Simulation summary

tetragonal LaCu6Ge2 (P4/mmm) by r2SCAN → unscreened Drude ħω_p 5.20 eV, lowest of the three principal unscreened plasma energies 5.00 eV, first (lowest) plasmon energy 14.12 eV, localized surface plasmon resonance quality factor −ε_1/ε_2 at 633 nm 0.41, percentage of solar radiation absorbed by an opaque slab 36 %, luminous transmittance T_lum for a 10 nm thin film 29 %